First-principles data

With LDA, we obtain for 3C-Ag (+1.5% equibiaxial strain in (111)) a density of states within about 0.2 eV of the Fermi level of 0.259 states/eV per atom and a mean Fermi velocity of 14.38 10⁵ m/s.
Calculations on trigonal MoV₂Se₂Te₄ (P3m1, #156) (cell parameters taken from Nb₂MoSe₂Te₄) with rev-vdW-DF2 yield a density of states within about 0.2 eV of the Fermi level of 0.367 states/eV per atom, a spin polarisation near the Fermi level of 4.95 % and a largest spin moment on one atom of 0.858 μB.
With PBEsol, we obtain for cubic WSi (P2₁3, #198) (uniaxial strain ∥ [111]: +3%) a density of states within about 0.2 eV of the Fermi level of 0.597 states/eV per atom, an energy relative to the unstrained cell of 13.42 meV/atom and a uniaxial stress, positive in tension of 10.00 GPa.
With r2SCAN, we obtain for rhombohedral Mo₂Ti₂WC₅ (R3m, #160) (-3.6% equibiaxial strain in (0001)) a density of states within about 0.2 eV of the Fermi level of 0.410 states/eV per atom, an energy relative to the unstrained cell of 49.83 meV/atom and a mean in-plane stress, positive in tension of -22.55 GPa.